Crystal & Space group & Case & Method & Remark & Result & measured \\
\hline
cubic CaYRh$_{2}$ intermetallic & Fm$\bar{3}$m, #225 & - & LDA & - & density of states within about 0.2 eV of the Fermi level 0.352 states/eV per atom; mean Fermi velocity 7.842 10⁵ m/s & - \\
tetragonal ZrTiCu$_{2}$Si$_{4}$ (zirconium titanium copper silicide) & P4mm, #99 & - & r²SCAN & - & density of states within about 0.2 eV of the Fermi level 0.423 states/eV per atom & - \\
cubic cadmium selenide & Fm$\bar{3}$m, #225 & +2.4% biaxial strain in the (110) plane, other dimensions held & r²SCAN & - & density of states within about 0.2 eV of the Fermi level 0.151 states/eV per atom; mean Fermi velocity 2.964 10⁵ m/s; energy relative to the unstrained cell 12.43 meV/atom; mean in-plane stress, positive in tension 3.409 GPa & - \\
tetragonal CoRh$_{2}$Ni intermetallic & I$\bar{4}$m2, #119 & on the lattice of CoRh2Pt & LDA & - & density of states within about 0.2 eV of the Fermi level 1.981 states/eV per atom; mean Fermi velocity 2.041 10⁵ m/s; spin polarisation near the Fermi level -12.72 %; largest spin moment on one atom 1.745 μB & - \\
hexagonal hafnium ditelluride & P6$_{3}$mc, #186 & -1% biaxial strain in the (0001) plane & optB88-vdW & - & density of states within about 0.2 eV of the Fermi level 0.256 states/eV per atom; energy relative to the unstrained cell 2.034 meV/atom; mean in-plane stress, positive in tension -0.982 GPa & - \\
tetragonal Sr$_{4}$NiAu intermetallic & P4/mmm, #123 & - & GGA-PBEsol & - & density of states within about 0.2 eV of the Fermi level 0.635 states/eV per atom; elastic constant C11 36.88 GPa; elastic constant C12 32.13 GPa; elastic constant C13 8.91 GPa; elastic constant C33 61.82 GPa; elastic constant C44 -0.02 GPa & - \\
tetragonal dinickel boride & I4/mcm, #140 & - & AM05 & - & density of states within about 0.2 eV of the Fermi level 0.614 states/eV per atom & - \\
tetragonal Cu$_{2}$AgSbTe$_{4}$ & I$\bar{4}$2m, #121 & at 6 GPa & optB86b-vdW & - & density of states within about 0.2 eV of the Fermi level 0.161 states/eV per atom & - \\
monoclinic Y$_{2}$CoAl$_{3}$ intermetallic & Cm, #8 & - & r²SCAN+rVV10 & - & density of states within about 0.2 eV of the Fermi level 0.747 states/eV per atom & - \\
tetragonal Sc$_{2}$ZrCu$_{3}$ intermetallic & P4/mmm, #123 & - & r²SCAN & - & density of states within about 0.2 eV of the Fermi level 0.883 states/eV per atom; Drude plasma energy (mean over directions) 4.491 eV; Drude plasma energy (in the basal plane) 4.648 eV; Drude plasma energy (along c) 4.159 eV; resistivity times mean free path, ρλ (mean over directions) 9.864 10⁻¹⁶ Ω m²; resistivity times mean free path, ρλ (in the basal plane) 9.390 10⁻¹⁶ Ω m² & - \\
eta-Sn$_{4}$Au & Ccce, #68 & -1.6% biaxial strain in the (010) plane & r²SCAN & - & density of states within about 0.2 eV of the Fermi level 0.404 states/eV per atom; mean in-plane stress, positive in tension -1.707 GPa & - \\
cubic Hf$_{3}$SiC & Pm$\bar{3}$m, #221 & - & BEEF-vdW & - & density of states within about 0.2 eV of the Fermi level 0.737 states/eV per atom & - \\
rhombohedral TiZr$_{4}$ intermetallic & R$\bar{3}$m, #166 & - & TASK & - & density of states within about 0.2 eV of the Fermi level 1.631 states/eV per atom & - \\
TiNbWCu & Pmmm & - & r²SCAN+SOC & - & density of states within about 0.2 eV of the Fermi level 0.835 states/eV per atom; mean Fermi velocity 3.589 10⁵ m/s & - \\
rhombohedral BaHfBi$_{2}$ intermetallic & R$\bar{3}$m, #166 & +2% biaxial strain in the (0001) plane, other dimensions held & r²SCAN+SOC & - & density of states within about 0.2 eV of the Fermi level 0.229 states/eV per atom; mean Fermi velocity 5.293 10⁵ m/s; energy relative to the unstrained cell 8.581 meV/atom; mean in-plane stress, positive in tension 1.940 GPa & - \\
cubic W$_{3}$Ru intermetallic & Pm$\bar{3}$n, #223 & on the lattice of Ta3Ru & rMS-RPBEl & - & density of states within about 0.2 eV of the Fermi level 1.148 states/eV per atom & - \\
trigonal Pt$_{2}$TiSe$_{4}$Te$_{2}$ & P$\bar{3}$m1, #164 & - & r²SCAN+D3(BJ) & - & density of states within about 0.2 eV of the Fermi level 0.296 states/eV per atom; spin polarisation near the Fermi level 63.61 %; largest spin moment on one atom 0.273 μB & - \\
orthorhombic W$_{3}$Rh intermetallic & Immm, #71 & - & GGA-PBEsol & - & density of states within about 0.2 eV of the Fermi level 0.869 states/eV per atom; mean Fermi velocity 3.731 10⁵ m/s; shear modulus (Hill average) 66.38 GPa; Young's modulus (Hill average) 185.8 GPa; Drude plasma energy (mean over directions) 5.332 eV; resistivity times mean free path, ρλ (mean over directions) 8.900 10⁻¹⁶ Ω m² & - \\
tetragonal Y$_{2}$CuSn intermetallic & P4/mmm, #123 & - & GAM & doubtful: it relaxed to a cell whose proportions differ from the given one's by over 8% & density of states within about 0.2 eV of the Fermi level 0.806 states/eV per atom; mean Fermi velocity 3.155 10⁵ m/s; Drude plasma energy (mean over directions) 3.408 eV; Drude plasma energy (in the basal plane) 3.533 eV; Drude plasma energy (along c) 3.144 eV; resistivity times mean free path, ρλ (mean over directions) 17.52 10⁻¹⁶ Ω m² & - \\
orthorhombic WCu intermetallic & Pmmn, #59 & - & HSE06 & - & density of states within about 0.2 eV of the Fermi level 0.306 states/eV per atom; mean Fermi velocity 7.051 10⁵ m/s & - \\
Mg2Hf2Zr & I4/mmm & - & r²SCAN & - & density of states within about 0.2 eV of the Fermi level 0.648 states/eV per atom & - \\
monoclinic PdAu$_{4}$Sn intermetallic & C2/m, #12 & +1.5% biaxial strain in the (010) plane & r²SCAN & - & density of states within about 0.2 eV of the Fermi level 0.328 states/eV per atom; energy relative to the unstrained cell 2.285 meV/atom; mean in-plane stress, positive in tension 1.263 GPa & - \\
tetragonal HfV$_{3}$P$_{2}$ (hafnium vanadium phosphide) & I4mm, #107 & - & r²SCAN & - & density of states within about 0.2 eV of the Fermi level 0.718 states/eV per atom & - \\
tetragonal Nb$_{2}$VRh intermetallic & P4/mmm, #123 & - & AM05 & - & density of states within about 0.2 eV of the Fermi level 0.889 states/eV per atom; mean Fermi velocity 2.983 10⁵ m/s & - \\
orthorhombic Mg$_{6}$SiSn & Amm2, #38 & - & HISS & doubtful: the k-mesh, or the interpolation on it, may be too coarse & density of states within about 0.2 eV of the Fermi level 0.258 states/eV per atom & - \\
L12 GaFe$_{3}$ & - & +2% biaxial strain in the (001) plane & vdW-DF2 & - & density of states within about 0.2 eV of the Fermi level 0.533 states/eV per atom; mean Fermi velocity 2.667 10⁵ m/s; spin polarisation near the Fermi level -39.14 %; largest spin moment on one atom 2.415 μB; energy relative to the unstrained cell 2.327 meV/atom; mean in-plane stress, positive in tension 1.510 GPa & unstrained GaFe3 (Fm-3m): ordered moment = 2.18 μB (for Fe, 298 K, site D) \\
hexagonal vanadium monoselenide & P6$_{3}$/mmc, #194 & +2% uniaxial strain along [0001] & WC & not the ground state & density of states within about 0.2 eV of the Fermi level 1.024 states/eV per atom; mean Fermi velocity 2.265 10⁵ m/s; spin polarisation near the Fermi level 60.72 %; largest spin moment on one atom 2.306 μB & - \\
hexagonal AgTi$_{5}$ intermetallic & P$\bar{6}$m2, #187 & - & rVV10 & - & density of states within about 0.2 eV of the Fermi level 1.113 states/eV per atom & - \\
tetragonal Ru$_{2}$LaSiAs & I4mm, #107 & -1% biaxial strain in the (001) plane & optB88-vdW & - & density of states within about 0.2 eV of the Fermi level 0.463 states/eV per atom; energy relative to the unstrained cell 3.329 meV/atom; mean in-plane stress, positive in tension -2.806 GPa & - \\
rhombohedral MgSc$_{2}$O (magnesium scandium oxide) & R3m, #160 & - & r²SCAN+rVV10 & - & density of states within about 0.2 eV of the Fermi level 0.728 states/eV per atom; mean Fermi velocity 2.875 10⁵ m/s & - \\
orthorhombic TaPd$_{5}$ intermetallic & Cmmm, #65 & +2.4% biaxial strain in the (010) plane & GGA-PBEsol & - & density of states within about 0.2 eV of the Fermi level 0.536 states/eV per atom; energy relative to the unstrained cell 12.82 meV/atom; mean in-plane stress, positive in tension 5.539 GPa & - \\
hexagonal Mo$_{2}$VC (molybdenum vanadium carbide) & P6$_{3}$/mmc, #194 & - & SCAN+rVV10 & - & density of states within about 0.2 eV of the Fermi level 0.539 states/eV per atom; spin polarisation near the Fermi level 24.36 %; largest spin moment on one atom 1.032 μB & - \\